Calculations on Al substituting for Ge in BaZrGeO5 (space group C2/c) (1 in 4) with r²SCAN+rVV10 yield a total spin moment m<sub>s</sub> of the cell of 1 Bohr magnetons and a largest atomic spin magnetic moment of 0.513 Bohr magnetons.
With PBEsol, we obtain for a Pd-on-Al substitution in delafossite CuAlO<sub>2</sub> (space group R-3m) (1 out of 13) a total spin moment m<sub>s</sub> of the cell of 1 Bohr magnetons and a largest atomic spin magnetic moment of 0.544 Bohr magnetons.
Calculations on the neutral Ti vacancy in Ti<sub>2</sub>WCo (space group P4/mmm) (calculated in a cell of 32 atoms) with r2SCAN (remark: doubtful) yield a total spin moment m<sub>s</sub> of the cell of 3.128 Bohr magnetons.
With HSE06, we obtain for neutral interstitial Na in NaAlP<sub>2</sub>S<sub>6</sub> (space group Fdd2) (calculated in a cell of 40 atoms) (remark: doubtful) a total spin moment m<sub>s</sub> of the cell of 0.000 Bohr magnetons and a largest atomic spin magnetic moment of 0.000 Bohr magnetons.
With AM05, we obtain for a Si-on-P substitution in ScAgP<sub>2</sub>O<sub>7</sub> (space group C2) (1 out of 6) a total spin moment m<sub>s</sub> of the cell of 0.986 Bohr magnetons and a largest atomic spin magnetic moment of 0.221 Bohr magnetons.
Calculations on a neutral O vacancy (next to 2 Ni and 1 Te) in NiTeO4 (space group P-1) (36-atom cell) with PBEsol (remark: doubtful: it relaxed to a cell whose proportions differ from the given one's by over 8%) yield a total spin moment m<sub>s</sub> of the cell of 0.000 Bohr magnetons and a largest atomic spin magnetic moment of 1.445 Bohr magnetons.
Calculations on S substituting for F in cubic Rb2TiF6 (space group Fm-3m) (1 in 24) with mBEEF yield a total spin moment m<sub>s</sub> of the cell of 1 Bohr magnetons.
Calculations on a Fe-on-vanadium substitution in zircon-type ScVO<sub>4</sub> (x_Fe = 25%) with TASK yield a total spin moment m<sub>s</sub> of the cell of 3 Bohr magnetons and a largest atomic spin magnetic moment of 2.509 Bohr magnetons.
Calculations on the neutral Ta vacancy (next to 1 Ni and 3 Ru) in Ta<sub>2</sub>RuNiSi<sub>2</sub> (space group R3m) (calculated in a cell of 24 atoms) with optB88-vdW (remark: doubtful: the moment doesn't fit the electron count, so bands are partly filled on this k-mesh) yield a total spin moment m<sub>s</sub> of the cell of 0.677 Bohr magnetons and a largest atomic spin magnetic moment of 0.111 Bohr magnetons.
Calculations on Bi substituting for Mg (4-fold site) in Mg2SiO4 (space group Cmc21) (1 in 20) with r²SCAN+D4 yield a total spin moment m<sub>s</sub> of the cell of 1 Bohr magnetons and a largest atomic spin magnetic moment of 0.082 Bohr magnetons.
With HSE06, we obtain for a neutral chlorine vacancy (V_Cl) in Fr2AgInCl6 (space group Fm-3m) (40 atoms per supercell) (remark: doubtful) a total spin moment m<sub>s</sub> of the cell of 1 Bohr magnetons.
Calculations on a Fe-on-Sn substitution in SnPtS<sub>2</sub>Se<sub>2</sub> (space group C2) (1 out of 4) with r²SCAN+rVV10 yield a total spin moment m<sub>s</sub> of the cell of 4 Bohr magnetons and a largest atomic spin magnetic moment of 3.305 Bohr magnetons.